Computed values

formula	symmetry	system	method	remark	result
the gas-phase reaction TiCl4 + H2 → TiHCl3 + HCl	-	-	r²SCAN-D4//PBE0-D3(BJ)	not checked against measurements; the saddle lies below the separated products	activation enthalpy at 298 K (one step, from separated reactants) 173.4 kJ/mol
monoclinic zirconia	P21/c	Ca on the Zr site, μ_tot(q = -1) = 1 μB, μ_tot(q = -2) = 0 μB	hybrid DFT (HSE06)	one charge is never the lowest (negative U)	transition level above valence band (-1/-2) 0.88 eV; transition level below conduction band (-1/-2) 4.41 eV
fluorinated monoclinic ZrO2(-111), with 18.0 F per nm²	-	reaction Zr* + 4 F* + 4 C2H6(g) → Zr vacancy + Zr(C2H5)4(g) + 4 HF(g) at a top Zr atom (originally bonded to already come out onto the surface, 6.4 Å from its site, and has 6 F), in a rebuilt form of the surface, 1.33 nm² cell	r²SCAN+rVV10	this method missed its lab check on which materials etch; the surface has many rebuilt forms, and lower ones may exist; the surface is metastable, as it has a lower form	overall reaction energy per atom removed 12.82 eV
Sn(NMe2)4 adsorbed on α-cristobalite SiO2(101) with 4.9 single silanols per nm²	-	adsorbed as the whole molecule, 0.61 per square nanometre	RPBE-D3//r²SCAN+rVV10	the same calculation in r2SCAN+rVV10 missed its lab check	adsorption energy (negative if bound) -1.25 eV
Nb	Im-3m	Co migration by the vacancy mechanism, on Nb's site, paired with a vacancy of Nb	DFT (r2SCAN)	-	Bader charge of Co (at the transition state) -0.58 e; magnetic moment of Co (at the transition state) 1.70 μB; relaxation volume (at the transition state) -12.6 Å³; shortest Co-Nb distance (at the transition state) 2.72 Å
interstitial H near the SiO2/Si0.5Ge0.5(001) interface, with Si0.5Ge0.5 strained to match Si	-	depth 8.4 Å in Si0.5Ge0.5 from interface 1, 1 Ge + 1 Si neighbours for q = +1, 1 Si for q = -1	TASK	one site in one model; one charge is only metastable; the same calculation in HSE06 missed its lab check	transition level above valence band of Si0.5Ge0.5 (0/-1) -0.11 eV
B4 zinc oxide	-	Ga on the Zn site neighboring N on the O site, charge 0, atom: N with 1 Ga at 1.84 Å and 3 Zn at 1.94 to 1.95 Å, part of the defect	PBEsol ΔSCF on r²SCAN geometries	such values missed their lab check	core-level N 1s binding-energy shift (relative to N on O's site at charge -1) 0.95 eV
interstitial H near the interface of pseudomorphic Al0.25Ga0.75N on GaN(0001)	-	0.1 Å into the Al0.25Ga0.75N from interface 2, the N face, (000-1), of GaN against Al0.25Ga0.75N, bonded to 1 Ga + 1 N at charge +1, bonded to 1 Al + 2 Ga at charge -1	TASK	one site in one model; its depth differs with its charge; the same calculation in HSE06 missed its lab check	effective correlation energy U (charge 0) -1.95 eV
bare NiSi(010), in the setting Pnma, whose b is the shortest axis	-	surface Ni atom (bonded to 4 Si, and to C and Zn of the adsorbate; 0.3 Å above the adsorbate-free surface's top heavy atom) beside intact adsorbed ZnMe2, coverage 0.89 per nm²	RPBE ΔSCF on r²SCAN+rVV10 geometries	its lab check passed, but had no case like this; the thin slab distorts; the surface is metastable, as it has a lower form; its calibration, in a metal, may not carry over; at best metastable, as a reacted form is lower	core-level Ni 2p3/2 binding energy (from the Fermi level, calibrated to one measured line) 852.84 eV
the reaction Si3H8* → SiH3SiHSiH3* + H* on Si-terminated IrSi(011) (axes b < a < c)	-	-	RPBE//rev-vdW-DF2	it probably has a faster way to split; no saddle was found on the path; the reactant is unbound in this method, so this means little; the top lies below the separated reactants or products	energy of the proposed path's top above the adsorbed reactant -0.04 eV
tantalum	Im-3m	self-supporting film (orientation (110), thickness 1.17 nm), 5-atomic-layer slab, ordered Cl adsorption on the top side at a coverage of 6.5 × 10¹⁴ atoms/cm², conduction along [001] at 300 K	PBEsol on rescaled r²SCAN geometries	not checked against measurements	ballistic conductance per width 21.7 G₀/nm; ballistic conductance per cross-sectional area 1.45 ×10¹⁵ S/m²; ratio to the bulk's ballistic conductance per area 0.782; ratio to the bulk's conductivity (at the same constant relaxation time) 0.650; ratio to the clean film's ballistic conductance (along the same crystal direction) 0.863
GaLaPt	Pnma	r²SCAN geometry, b < a < c setting	DFT (r2SCAN)	-	ballistic conductance per area (across the (111) plane) 0.343 ×10¹⁵ S/m²
pair of neutral Cl and Cs atoms in vacuum	-	positive sign corresponds to δ+ on Cs, lowest electronic state obtained	scalar-relativistic r²SCAN	-	dipole moment (0.25 Å apart) 2.79 D; dipole moment (0.3 Å apart) 1.33 D; dipole moment (0.35 Å apart) -4.79 D; dipole moment (0.4 Å apart) -4.92 D; dipole moment (0.45 Å apart) -5.03 D; dipole moment (0.5 Å apart) -3.59 D
dissociative electron attachment to gas-phase Co(O)H yielding CoH⁻ + O	-	-	PBE0-D3(BJ)//ωB97X-D3(BJ)	not checked against measurements; a ground state's spin is unsure	thermochemical threshold energy at 0 K 3.23 eV
second transition state of the Si-N bond-breaking wet-etch reaction between aqueous HF and Si(OH)3-N(SiH3)2 (SiN_x cluster model)	-	3 further explicit waters, etchant at 1 mol/L, associative path; at this point: H transfer	ωB97M-V/SMD//B3LYP-D4	-	Si-N Wiberg bond order (bond to the leaving group) 0.57; intrinsic atomic orbital charge on the central Si 1.87 e; intrinsic atomic orbital charge on the leaving N -1.23 e
N adatom on the Ir(111) surface with an initial NH areal density of 7.8 nm⁻²	-	supercell area of 1.03 nm²	rev-vdW-DF2	this method missed its lab check on clean surfaces	formation energy (against NH3(g) and H2(g)) 1.44 eV; change in adsorption energy from the clean surface (positive if weaker) 0.95 eV